Simulation summary

SrMg5Bi4 (space group P-3m1), neutral Mg vacancy (6-fold site), 40-atom cell, from the pure elements by r2SCAN meta-GGA -> ΔE$_f$ 1.61 eV
Y4Ag2InGa (space group R-3m), neutral Ga-on-Y antisite (14-fold site), 32-atom cell, from the pure elements by optPBE-vdW (remark: doubtful: it includes the strain energy of another functional's geometry) -> ΔE$_f$ 0.75 eV
Mo1 Nb1 O4 (space group I$\bar{4}$m2), neutral Mo vacancy, 30-atom cell, chemical potentials of the pure elements by HSE06 hybrid DFT (remark: doubtful: it includes the strain energy of another functional's geometry) -> ΔE$_f$ 0.11 eV
Ni3GeSe4 (space group I-42m), neutral Se-on-Ge antisite, 32-atom cell, from the pure elements by HSE06 hybrid DFT (remark: doubtful: it includes the strain energy of another functional's geometry) -> ΔE$_f$ 1.40 eV
Sr2Zn3InAl4 (space group P-4m2), neutral Sr-on-Al antisite (site 1 of 3), 30-atom cell, from the pure elements by HSE06 hybrid DFT (remark: doubtful: it includes the strain energy of another functional's geometry) -> ΔE$_f$ 1.97 eV
ordered CdSe$_{0.6}$Te$_{0.4}$ (space group I$\bar{4}$m2), neutral Se vacancy (site 2 of 2), 30-atom cell, chemical potentials of the pure elements by r2SCAN meta-GGA (remark: doubtful: it includes the strain energy of another functional's geometry) -> ΔE$_f$ 2.81 eV
Cu1 Ga4 In1 O8 (space group F$\bar{4}$3m), neutral O vacancy (next to 3 Ga and 1 In), 28-atom cell, chemical potentials of the pure elements by r2SCAN meta-GGA -> ΔE$_f$ 4.19 eV
Zr3Nb4N7 (space group Cm), neutral Zr vacancy (site 2 of 3), 42-atom cell, from the pure elements by PET-OMat-S (machine-learned potential) -> ΔE$_f$ 2.45 eV